Simulation summary

r2SCAN predicts that rhombohedral scandium zirconium sulfide Sc2ZrS (R3m) has a plasma frequency of 2.96 eV, an rms electron group velocity at EF of 3.04 ×10⁵ m/s, a ρ0λ product of 17.5 ×10⁻¹⁶ Ω m², an ωp,min of 2.87 eV, a ħω_p (max) of 3.01 eV and a resistivity–mean free path product along the best axis of 16.7 ×10⁻¹⁶ Ω m².
r2SCAN predicts that monoclinic Ag2PS3 (P21/c) has an energy offset between the first and second valence bands of 0.00 eV.